Task: estimate the r²SCAN+rVV10 result for IrTaO5 in Pnma.
Answer: calculated VBM–CBM gap 0.00 eV

Q: What does r²SCAN+rVV10 give for monoclinic Ag₂BiGeO₅ in P2₁/c, No. 14?
A: The calculated VBM–CBM gap is 0.51 eV.

Q: What does r2SCAN meta-GGA give for orthorhombic CsHgS in Cmmm, No. 65?
A: The calculated VBM–CBM gap is 1.85 eV.

Task: estimate the r2SCAN meta-GGA result for orthorhombic Th₂Sc in Immm, No. 71.
Answer: calculated VBM–CBM gap 0.00 eV

Task: estimate the r²SCAN+U+rVV10 result for trigonal MnGeTeO₆ in P312, No. 149.
Answer: calculated VBM–CBM gap 0.91 eV

Task: estimate the HSE06 hybrid DFT result for Na4RuO4 in I4/m.
Answer: calculated VBM–CBM gap 2.06 eV

Q: What does r2SCAN meta-GGA give for tetragonal La₄Ni₂Ru in I-42d, No. 122?
A: The calculated VBM–CBM gap is 0.00 eV.

Task: estimate the r2SCAN meta-GGA result for In2Ti2O7 in C2/m.
Answer: calculated VBM–CBM gap 3.80 eV